DFT results

Crystal  Theory  Valence-band spin splitting [meV]  Valence-band spin-splitting strength αv [eV Å]  Spin-orbit-induced spin splitting in the conduction band [meV]  Spin-splitting coefficient α for conduction electrons [eV Å]
alpha-cesium fluorosulfite  r²SCAN+SOC  0.00  0.00  0.00  0.00